Simulation summary

Compound, Space group, Method, Result
Zn3Pb5Se4Te4, Cm, HSE12, calculated smallest direct gap 1.771 eV; median energy of the optical transitions 4.212 eV
C3H5N3O8, Cmc21, HSE06+D3(BJ), calculated smallest direct gap 5.786 eV
TlCs₂I₃, Immm, DFT-HSE06, calculated smallest direct gap 4.234 eV
AuCsTe, Cmcm, N12, calculated smallest direct gap 1.907 eV